{"formula": "GeSe", "sg": "Ibam", "xc": "SCAN", "remark": "doubtful: it includes the strain energy of another functional's geometry", "energy relative to the rocksalt structure [meV/atom]": 88.48}
{"formula": "δ′-NbN", "sg": "P63/mmc", "xc": "PET-MAD-S 1.6 (machine-learned potential)", "energy relative to the rocksalt structure [meV/atom]": -21.46}
{"formula": "zinc-blende silver chloride", "xc": "DFT (r2SCAN)", "remark": "doubtful: it includes the strain energy of another functional's geometry", "energy relative to the rocksalt structure [meV/atom]": 54.03}
{"formula": "germanium telluride (GeTe)", "sg": "P6₃mc, no. 186", "xc": "rev-vdW-DF2", "energy relative to the rocksalt structure [meV/atom]": 162.4}
{"formula": "CsCl-type CsF", "sg": "Pm-3m", "xc": "PBE+SOC", "energy relative to the rocksalt structure [meV/atom]": 123.3}
{"formula": "lithium chloride (LiCl)", "sg": "P6₃mc, no. 186", "xc": "DFT (PBEsol)", "remark": "doubtful: it includes the strain energy of another functional's geometry", "energy relative to the rocksalt structure [meV/atom]": 14.27}
{"formula": "B3 hafnium nitride", "xc": "r2SCAN+SOC", "remark": "doubtful: it includes the strain energy of another functional's geometry", "energy relative to the rocksalt structure [meV/atom]": 261.8}
{"formula": "B3 magnesium oxide", "xc": "DFT-LDA", "energy relative to the rocksalt structure [meV/atom]": 175.1}
{"formula": "GeS", "sg": "F-43m", "xc": "SCAN", "remark": "doubtful: it includes the strain energy of another functional's geometry", "energy relative to the rocksalt structure [meV/atom]": 304.4}
{"formula": "zinc-blende magnesium sulfide", "xc": "PBE0", "remark": "doubtful: it includes the strain energy of another functional's geometry", "energy relative to the rocksalt structure [meV/atom]": 24.11}
{"formula": "NaCl-type cadmium selenide", "case": "started as Pnma", "xc": "SevenNet-0 (machine-learned potential)", "energy relative to the rocksalt structure [meV/atom]": 0.00}
{"formula": "B2 silver bromide", "xc": "PW91", "remark": "doubtful: it includes the strain energy of another functional's geometry", "energy relative to the rocksalt structure [meV/atom]": 191.5}